| crystal | system | method | remark | result |
|---|---|---|---|---|
| MoCl$_{5}$/NiAl(110), clean surface | molecularly adsorbed at 1.08 per nm² | vdW-DF2 | the same calculation in r2SCAN+rVV10 missed its lab check | adsorption energy, defined as E(adsorbate/surface) − E(surface) − E(free adsorbate) -2.50 eV |
| gas-phase dissociation InH2(NEt2) → InH2 + NEt2 | - | PBE0-D3(BJ)//ωB97X-D3(BJ) | not checked against measurements | bond strength (BDE, 0 K) 2.51 eV |